Q: What does PBEsol give for HfNbCN [R3m]?
A: The resistivity times mean free path, ρλ (in the basal plane) is 7.783 10⁻¹⁶ Ω m² and the resistivity times mean free path, ρλ (along c) is 13.46 10⁻¹⁶ Ω m².

Q: What does r²SCAN give for CaMgAu2 [P4/mmm, tetragonal]?
A: The resistivity times mean free path, ρλ (in the basal plane) is 11.09 10⁻¹⁶ Ω m² and the resistivity times mean free path, ρλ (along c) is 8.643 10⁻¹⁶ Ω m².

Q: What does r²SCAN give for NbPdGe [P-6m2, hexagonal] (on the lattice of HfPdGe)?
A: The resistivity times mean free path, ρλ (in the basal plane) is 15.05 10⁻¹⁶ Ω m² and the resistivity times mean free path, ρλ (along c) is 10.43 10⁻¹⁶ Ω m².

Task: estimate the PBEsol result for SrMg2Lu [P4/mmm, tetragonal].
Answer: resistivity times mean free path, ρλ (in the basal plane) 10.93 10⁻¹⁶ Ω m², resistivity times mean free path, ρλ (along c) 19.27 10⁻¹⁶ Ω m² and Poisson's ratio (Hill average) 0.294

Task: estimate the PBEsol result for ZrAuAl2 [P4/mmm, tetragonal] (on the lattice of ZrAuGa2).
Answer: resistivity times mean free path, ρλ (in the basal plane) 14.09 10⁻¹⁶ Ω m² and resistivity times mean free path, ρλ (along c) 10.95 10⁻¹⁶ Ω m²

Task: estimate the r²SCAN result for PtPd2Cu [P4/mmm, tetragonal].
Answer: resistivity times mean free path, ρλ (in the basal plane) 6.509 10⁻¹⁶ Ω m² and resistivity times mean free path, ρλ (along c) 5.698 10⁻¹⁶ Ω m²

Task: estimate the r²SCAN result for TaIrRhZn [I-4m2, tetragonal].
Answer: resistivity times mean free path, ρλ (in the basal plane) 50.00 10⁻¹⁶ Ω m² and resistivity times mean free path, ρλ (along c) 5.584 10⁻¹⁶ Ω m²

Q: What does r²SCAN+D3(BJ)-ATM give for TaAl [P-6m2]?
A: The resistivity times mean free path, ρλ (in the basal plane) is 8.776 10⁻¹⁶ Ω m² and the resistivity times mean free path, ρλ (along c) is 26.52 10⁻¹⁶ Ω m².

Task: estimate the r²SCAN result for CaPdCuGa [R3m].
Answer: resistivity times mean free path, ρλ (in the basal plane) 8.265 10⁻¹⁶ Ω m² and resistivity times mean free path, ρλ (along c) 24.05 10⁻¹⁶ Ω m²

Q: What does r²SCAN give for LaPd2Ga [R-3m, rhombohedral] (on the lattice of LaPd2Sn)?
A: The resistivity times mean free path, ρλ (in the basal plane) is 10.12 10⁻¹⁶ Ω m² and the resistivity times mean free path, ρλ (along c) is 24.48 10⁻¹⁶ Ω m².

Q: What does PBEsol give for MgGa [R-3m, rhombohedral]?
A: The resistivity times mean free path, ρλ (in the basal plane) is 7.345 10⁻¹⁶ Ω m² and the resistivity times mean free path, ρλ (along c) is 8.331 10⁻¹⁶ Ω m².

Q: What does r²SCAN give for Mo2AuC [R-3m, rhombohedral]?
A: The resistivity times mean free path, ρλ (in the basal plane) is 10.84 10⁻¹⁶ Ω m² and the resistivity times mean free path, ρλ (along c) is 8.545 10⁻¹⁶ Ω m².

Q: What does r²SCAN give for Ti2GaN [R3m, rhombohedral] (on the lattice of Ti2AlN)?
A: The resistivity times mean free path, ρλ (in the basal plane) is 14.10 10⁻¹⁶ Ω m² and the resistivity times mean free path, ρλ (along c) is 22.39 10⁻¹⁶ Ω m².

Q: What does r²SCAN give for Lu2C [P-3m1, trigonal]?
A: The resistivity times mean free path, ρλ (in the basal plane) is 20.34 10⁻¹⁶ Ω m² and the resistivity times mean free path, ρλ (along c) is 44.96 10⁻¹⁶ Ω m².

Q: What does optPBE-vdW give for AgCu [R-3m, rhombohedral]?
A: The resistivity times mean free path, ρλ (in the basal plane) is 7.881 10⁻¹⁶ Ω m² and the resistivity times mean free path, ρλ (along c) is 8.156 10⁻¹⁶ Ω m².

Q: What does PBEsol give for AuPt3 [I4/mmm]?
A: The resistivity times mean free path, ρλ (in the basal plane) is 6.369 10⁻¹⁶ Ω m² and the resistivity times mean free path, ρλ (along c) is 6.553 10⁻¹⁶ Ω m².

Task: estimate the r²SCAN result for MgSc2Zr [P4mm].
Answer: resistivity times mean free path, ρλ (in the basal plane) 14.87 10⁻¹⁶ Ω m² and resistivity times mean free path, ρλ (along c) 53.74 10⁻¹⁶ Ω m²

Task: estimate the PBEsol result for MoCu2 [R-3m, rhombohedral].
Answer: resistivity times mean free path, ρλ (in the basal plane) 5.900 10⁻¹⁶ Ω m² and resistivity times mean free path, ρλ (along c) 7.764 10⁻¹⁶ Ω m²

Q: What does r²SCAN give for Au2CuIn [I4/mmm, tetragonal]?
A: The resistivity times mean free path, ρλ (in the basal plane) is 8.848 10⁻¹⁶ Ω m² and the resistivity times mean free path, ρλ (along c) is 7.903 10⁻¹⁶ Ω m².

Task: estimate the r²SCAN result for PdCu3 [I4/mmm, tetragonal].
Answer: resistivity times mean free path, ρλ (in the basal plane) 9.220 10⁻¹⁶ Ω m² and resistivity times mean free path, ρλ (along c) 7.801 10⁻¹⁶ Ω m²

Q: What does PBEsol give for LaRuSn [P4/nmm, tetragonal]?
A: The resistivity times mean free path, ρλ (in the basal plane) is 16.50 10⁻¹⁶ Ω m², the resistivity times mean free path, ρλ (along c) is 16.11 10⁻¹⁶ Ω m² and the Poisson's ratio (Hill average) is 0.336.

Q: What does PBEsol give for Sr2Ir2GaSi [P4mm, tetragonal]?
A: The resistivity times mean free path, ρλ (in the basal plane) is 21.83 10⁻¹⁶ Ω m², the resistivity times mean free path, ρλ (along c) is 18.70 10⁻¹⁶ Ω m², the Poisson's ratio (Hill average) is 0.189, the longitudinal speed of sound in a polycrystal is 3.577 km/s, the transverse speed of sound in a polycrystal is 2.215 km/s and the elastic Debye temperature is 257.6 K.

Task: estimate the r²SCAN result for PtAgCu2 [P4mm, tetragonal] (on the lattice of NiAgCu2).
Answer: resistivity times mean free path, ρλ (in the basal plane) 7.954 10⁻¹⁶ Ω m² and resistivity times mean free path, ρλ (along c) 10.66 10⁻¹⁶ Ω m²

Task: estimate the r²SCAN result for MgMoIr2 [P4/mmm, tetragonal].
Answer: resistivity times mean free path, ρλ (in the basal plane) 8.269 10⁻¹⁶ Ω m² and resistivity times mean free path, ρλ (along c) 7.292 10⁻¹⁶ Ω m²